Calculated properties

Compound; Symmetry; Case; Theory; Remark; Result
CuZnBi; F-43m; (110) surface, 4.4 Å film; HSE; doubtful; density of electronic states g(E) within roughly 0.2 eV on either side of the Fermi level 0.177 states/eV per atom
BaZnAl₃; #119; -; GGA-PBEsol; -; calculated bandgap energy 0.00 eV
MgSc2Br6; C2/m; sheet, 3 layers; r²SCAN; -; density of electronic states g(E) within roughly 0.2 eV on either side of the Fermi level 0.642 states/eV per atom
BaRhBiO₆; #149; (112̄0) face, slab thickness = 8.1 Å; SevenNet-l3i5 (machine-learned potential); -; surface energy per unit area 0.71 J m⁻²
BaSrIn4O8; Pm; -; GGA-PBEsol; -; mean atomic volume 15.2 Å3/atom
TaW5Mo; Fmm2; (010) surface, 11.2 Å film; r2SCAN+SOC; -; density of electronic states g(E) within roughly 0.2 eV on either side of the Fermi level 0.562 states/eV per atom
MgAu4Zn2Al; R-3m; -; PET-OMat-S (machine-learned potential); -; bulk modulus 97 GPa
U₂Ir₂Sn; #127; v_{Sn}⁰ defect, 30-atom host supercell; GGA-PBEsol; -; "density of electronic states g(E) within roughly 0.4 eV on either side of the Fermi level 2.259 states/eV per atom; electron spin polarization in an energy window around EF 36.82 %; highest spin moment of any atom 0.720 μ_B"
Heusler ScAu₂Al; -; (110) face, slab thickness = 4.6 Å; GGA-PBEsol; doubtful; density of electronic states g(E) within roughly 0.2 eV on either side of the Fermi level 0.520 states/eV per atom
GaAlAsSb; #25; (100) face, slab thickness = 18.8 Å; GGA-PBEsol; -; EA 4.20 eV
Nb₅WMn₄; #123; (101) face, slab thickness = 12.0 Å; GGA-PBEsol; -; calculated bandgap energy 0.00 eV
BaSr₃Ge₂As₄; #4; -; r²SCAN; -; ΔHf -1.05 eV/atom
Pd₂CoCuIn₈; #139; -; HSE12s; -; bulk modulus 82 GPa
HfSb₂; #58; (010) face, slab thickness = 11.2 Å; HISS; -; calculated bandgap energy 0.00 eV
BaAgBi; #187; -; r²SCAN; doubtful; density of electronic states g(E) within roughly 0.4 eV on either side of the Fermi level 0.153 states/eV per atom
MgPdNiIn; #216; Cu_{Pd} defect, x_Cu = 25%; DFT-LDA; -; density of electronic states g(E) within roughly 0.4 eV on either side of the Fermi level 0.478 states/eV per atom
MgHg₅SeTe₅; #1; v_{Hg}⁰ defect (site 3 of 5), 36-atom host supercell; N12; -; calculated energy separation between the highest filled and lowest empty states 0.000 eV
RuS; -; neutral S vacancy in a sheet, 36-atom cell, Ru-rich; r²SCAN; -; formation energy E_f 3.81 eV
Cd2HgTe3; Cc; (010) surface, 6.9 Å film; r²SCAN; -; EA 3.85 eV
CsAlBiH; #156; -; DFT-LDA; -; calculated bandgap energy 0.45 eV
Ga2Al4As5Sb; R3; Si substituting for Ga (next to 4 As), 1 in 8; r2SCAN+rVV10; doubtful; substitutional energy 1.78 eV
Ru₇Co; #187; -; r²SCAN; -; net spin moment 0.21 μB/atom
Pt₇In; #225; Sn_{In} defect, 1-in-4 replacement; r²SCAN; -; "cell parameter a 7.956 Å; mean distance between the dopant and its 12 nearest neighbours 2.814 Å; atomic volume change ΔΩ/Ω0 0.155 %"
Sr₃V₂O₈; #166; As_{O} defect (2-fold site), 1-in-16 replacement; GGA-PBEsol; -; "total spin moment per cell 1 μ_B; highest spin moment of any atom 0.330 μ_B"
Zr₂Ni₂Au; #127; -; HSE; -; density of electronic states g(E) within roughly 0.2 eV on either side of the Fermi level 0.379 states/eV per atom
Pd8AgTe2; C2/m; (110) surface, 7.8 Å film; GGA-PBEsol; -; surface energy per unit area 1.45 J m⁻²
Au₄InSb; #13; -; r²SCAN; -; "cell parameter a 7.026 Å; cell length b 6.648 Å; unit-cell parameter c 5.621 Å"
TiPt₂SSe₅; #156; v_{Se}⁰ defect (site 2 of 5), 36-atom cell, chemical potentials of the pure elements; optPBE-vdW; doubtful: it includes the strain energy of another functional's geometry; formation energy E_f 1.44 eV
GaAlBAs₃; #8; -; r²SCAN; -; mean atomic volume 19.5 Å3/atom
TlAu₃O₆; #12; -; HSE; -; "calculated max. energy gap near EF 2.438 eV; calculated energy separation between the highest filled and lowest empty states 2.438 eV"
Li₂ThTl₂S₄; #12; v_{Th}⁰ defect, 36-atom host supercell; DD-RSH-CAM; -; "calculated max. energy gap near EF 1.802 eV; calculated energy separation between the highest filled and lowest empty states 1.802 eV"
Ba₅AgZn₄; #123; (110) face, slab thickness = 5.7 Å; HISS; -; density of electronic states g(E) within roughly 0.2 eV on either side of the Fermi level 0.876 states/eV per atom